When HfO6TiW in P312 is calculated with HISS, the net magnetization is 0.22 μB per atom.
When CoCuP in P4/nmm is calculated with r²SCAN, the net magnetization is 0.15 μB per atom.
We ran r²SCAN on VZn3 in Cmcm and found that its net magnetization is 0.29 μB per atom.
When NiWO4 in P2/c (-2% biaxial strain in the (001) plane) is calculated with PBEsol0 (remark: not the ground state), the net magnetization is 0.33 μB per atom.
When Cd4Mo in Im-3m (constrained to the MoIn4 lattice) is calculated with HSE06, the net magnetization is 0.79 μB per atom.
We ran r²SCAN on BaEu4Y in P4/mmm and found that its net magnetization is 5.27 μB per atom.
When Na2RuI6 in R-3 is calculated with r²SCAN+rVV10, the net magnetization is 0.22 μB per atom.
We ran GGA-PBEsol on YBaCuFeO5 in P4mm (-1% uniaxial strain along [001]) (remark: not the ground state) and found that its net magnetization is 0.48 μB per atom.
We ran HSE06 on RbFeSe2 in C2/c (+1.6% biaxial strain in the (010) plane) and found that its net magnetization is 0.00 μB per atom.
When Ni4N in Pm-3m (+2.4% biaxial strain in the (001) plane) is calculated with WC, the net magnetization is 0.29 μB per atom.
When Al3FeZr2 in R-3m is calculated with LDA+SOC, the net magnetization is 0.20 μB per atom.
We ran r²SCAN+rVV10 on AlCo2Rh in P4/mmm and found that its net magnetization is 0.97 μB per atom.